Computed values

## product complex of the gas-phase protolysis Ru(Me-amd)2(CO)2 + H2O2 → Ru(Me-amd)(OOH)(CO)2 + HMe-amd, singlet; HMe-amd: N,N'-dimethylacetamidine, Me-amd: N,N'-dimethylacetamidinate
PBE0-D3(BJ)//ωB97X-D3(BJ) results
remark: not checked against measurements
enthalpy at 298 K with respect to the infinitely separated reactants: -62.3 kJ mol⁻¹